First-principles data

crystal; case; functional; remark; core-level Ge 3d5/2 binding-energy shift (relative to Ge bonded to 4 Cl in gaseous GeCl4) [eV]; initial-state part of the Ge 3d5/2 shift (relative to Ge bonded to 4 Cl in gaseous GeCl4) [eV]; final-state (screening) part of the Ge 3d5/2 shift (relative to Ge bonded to 4 Cl in gaseous GeCl4) [eV]
α-cristobalite SiO2(101) with 4.9 single silanols per nm²; "Ge atom (in C6H20GeHfN3O3; bonded to 3 O, and to O of the surface) of the adsorbed product of the step Ge-O-H* + Hf(NMe2)4 → Ge-O-Hf(NMe2)3* + HNMe2 (earlier: GeCl4 binds at O-H and loses Cl as HCl, then H2O replaces the grafted group's Cl with OH, releasing HCl (three times)), coverage 0.61 per nm²"; r²SCAN ΔSCF on r²SCAN+rVV10 geometries; "not checked against measurements; a 3p hole stands in for the 3d one; the product may have lower forms"; -2.15; -1.75; -0.40